r2SCAN+rVV10 predicts that polar orthorhombic (Pca21) HfO2 with Si on 3.12% of the cation sites (stress-free, one quasi-random Hf31SiO64 cell, uniform polarization reversal through the tetragonal structure) (remark: this method missed its lab check; real films switch at far lower fields) has a forward intrinsic coercive field (maximum-slope estimate from the switching path) of 11.5 MV/cm and an intrinsic coercive field from max. dE/dP along the path, backward switching of 11.3 MV/cm.
r2SCAN+rVV10 predicts that vacancy-compensated Gd-doped Pca2₁ Hf0.5Zr0.5O2, Gd on 6.25% of cation sites and vacancies on 1.56% of O sites ((001) film at -3% biaxial strain, one quasi-random Hf15Zr15Gd2O63 cell, uniform polarization reversal with the polar and spacer layers swapping roles) (remark: this method missed its lab check; real films switch at far lower fields) has a forward intrinsic coercive field (maximum-slope estimate from the switching path) of 11.5 MV/cm and an intrinsic coercive field from max. dE/dP along the path, backward switching of 7.8 MV/cm.
r2SCAN+rVV10 predicts that wurtzite AlN with B on 8.33% of the cation sites ((0001) film at -1% biaxial strain, one quasi-random Al44B4N48 cell, uniform polarization reversal through the layered hexagonal structure) (remark: this method missed its lab check; real films switch at far lower fields) has a forward intrinsic coercive field (maximum-slope estimate from the switching path) of 40.8 MV/cm and an intrinsic coercive field from max. dE/dP along the path, backward switching of 40.9 MV/cm.
DFT (LDA) gives polar orthorhombic (Pca21) Hf0.5Zr0.5O2 with La on 6.25% of the cation sites and compensating vacancies on 1.56% of the O sites ((001) film at +1% biaxial strain, one quasi-random Hf15Zr15La2O63 cell, uniform polarization reversal with oxygen crossing the cation planes, through Pbcm) (remark: the same calculation in r2SCAN+rVV10 missed its lab check; real films switch at far lower fields) a forward intrinsic coercive field (maximum-slope estimate from the switching path) of 16.5 MV/cm and an intrinsic coercive field from max. dE/dP along the path, backward switching of 16.2 MV/cm.